optB86b-vdW predicts that SrSbI (P4/nmm, tetragonal) has a volume per atom of 33 Å3/atom.